Calculated properties

When the (0001) surface plane of Al5 W1 (space group No. 182) (outer planes as cut: Al2W/Al3/Al2W/Al3 at depths of 0.0/2.2/4.4/6.6 Å) is calculated with RPBE//rev-vdW-DF2 (remark: not checked against measurements), the work function Φ is 4.2 eV.